Si₃Ge in the P-4m2 structure with 0.521% substitution of Si by Ga (1.9×10²⁰ cm⁻³), ordered (non-random) alloy, ordered array of neutral dopants, site adjacent to 2 Si and 2 Ge atoms, undoped-host r2SCAN cell, site point group C2v, SOC off
functional: LAK on r2SCAN geometries
remark: not checked against measurements; another form is close in energy, and other methods may prefer it
energy of the electron valley a fraction 0.33 from Γ toward Z, referenced to the CBM, undoped host: 0.156 eV
variation with doping of Ec − E_CBM for the valley at 0.33 of the way from Γ to Z: 0.001 eV